Calculated properties

Cd3SiAs2S2 [P-4m2]; DFT-r2SCAN; ΔE<sub>f</sub> -0.48 eV per atom
trigonal V<sub>3</sub>AuC<sub>2</sub> [P-3m1], spin polarisation off; DFT-r2SCAN; ΔE<sub>f</sub> -0.51 eV per atom
Ta2NbN3 [P-62m]; DFT-r2SCAN; ΔE<sub>f</sub> -1.36 eV per atom
CaRuAl2 [Cmcm]; DFT-r2SCAN; ΔE<sub>f</sub> -0.44 eV per atom
monoclinic Sc<sub>3</sub>Hf<sub>3</sub>C<sub>5</sub> [C2/m]; DFT-r2SCAN; ΔE<sub>f</sub> -0.79 eV per atom
rhombohedral Na<sub>2</sub>HgSn<sub>2</sub>F<sub>12</sub> [R-3]; r²SCAN+rVV10; ΔE<sub>f</sub> -2.67 eV per atom
hexagonal Mg<sub>15</sub>Be<sub>3</sub>Al<sub>2</sub> [P-6m2]; DFT-r2SCAN; ΔE<sub>f</sub> 0.16 eV per atom
monoclinic Ge<sub>5</sub>SbTe<sub>7</sub> [Cm]; r²SCAN+rVV10; ΔE<sub>f</sub> -0.02 eV per atom
tetragonal BaLaPd<sub>4</sub>GeSi<sub>3</sub> [P4/mmm]; DFT-r2SCAN; ΔE<sub>f</sub> -0.81 eV per atom
monoclinic SnIr<sub>2</sub>TeSe<sub>2</sub> [P2<sub>1</sub>]; r²SCAN+rVV10; ΔE<sub>f</sub> -0.26 eV per atom
trigonal TiTaMo [P3m1]; DFT-r2SCAN; ΔE<sub>f</sub> -0.09 eV per atom
monoclinic Nb<sub>3</sub>Co<sub>2</sub>Au<sub>3</sub> [P2/m]; DFT-r2SCAN; ΔE<sub>f</sub> -0.03 eV per atom
Sc2NiBi2 [R3m]; HSE06+D3; ΔE<sub>f</sub> -0.87 eV per atom
orthorhombic WRu<sub>2</sub>Ir [Cmcm]; DFT-r2SCAN; ΔE<sub>f</sub> -0.24 eV per atom
orthorhombic ordered Mg<sub>0.4</sub>Zn<sub>0.6</sub>O [Pna2<sub>1</sub>]; DFT-HSE06; ΔE<sub>f</sub> -2.01 eV per atom
monoclinic CsCaYTe<sub>3</sub> [P2<sub>1</sub>/m]; r²SCAN+rVV10; ΔE<sub>f</sub> -1.73 eV per atom
rhombohedral Cd<sub>2</sub>In<sub>2</sub>Se<sub>5</sub> [R3m], spin polarisation off; r²SCAN+rVV10; ΔE<sub>f</sub> -0.68 eV per atom
defect chalcopyrite CdAl<sub>2</sub>Te<sub>4</sub>; r²SCAN+rVV10; ΔE<sub>f</sub> -0.55 eV per atom
orthorhombic Cr<sub>5</sub>Si [Cmmm]; DFT-r2SCAN; ΔE<sub>f</sub> -0.06 eV per atom
CeTm2Co [Pnma]; DFT-r2SCAN; ΔE<sub>f</sub> -0.16 eV per atom
monoclinic Sc<sub>2</sub>HfTi<sub>2</sub>C<sub>4</sub> [C2/m]; DFT-r2SCAN; ΔE<sub>f</sub> -0.83 eV per atom
trigonal K<sub>2</sub>Sc<sub>9</sub>Te<sub>10</sub> [P-3m1]; r²SCAN+rVV10; ΔE<sub>f</sub> -1.29 eV per atom
tetragonal Ba<sub>4</sub>Sr<sub>4</sub>Ca<sub>4</sub>H<sub>5</sub>F<sub>19</sub> [P-42m]; DFT-HSE06; ΔE<sub>f</sub> -3.30 eV per atom
Zr4Al4C7 [P-3m1]; DFT-r2SCAN; ΔE<sub>f</sub> -0.64 eV per atom